Calculated properties

[r²SCAN+D3(BJ)] monoclinic bismuth disulfide (C2/m, No. 12), Te dopant on a S site (Te_S) (site 4 of 4), substituted fraction x = 1/24: cell parameter a = 15.93 Å, cell length b = 4.040 Å, c-axis lattice parameter = 11.44 Å, mean nearest-neighbor distance dNN of the dopant site = 2.409 Å, change in average atomic volume = 1.886 %
[DFT-r2SCAN] monoclinic Ca3Ga2Ge4 (C2/m, No. 12): cell parameter a = 12.02 Å, cell length b = 4.058 Å, c-axis lattice parameter = 8.730 Å
[DFT-r2SCAN] tetragonal Ti4MoIr3 (I4/mmm, No. 139): cell parameter a = 4.404 Å, c-axis lattice parameter = 12.32 Å, ρ = 12.02 g/cm^3, average nearest-neighbor distance = 2.678 Å, separation of the closest pair of atoms = 2.676 Å
[DFT-PBEsol] tetragonal Sr5AgZn4 (P4/mmm, No. 123): cell parameter a = 3.798 Å, c-axis lattice parameter = 19.44 Å, ρ = 4.781 g/cm^3, average nearest-neighbor distance = 3.313 Å, separation of the closest pair of atoms = 3.312 Å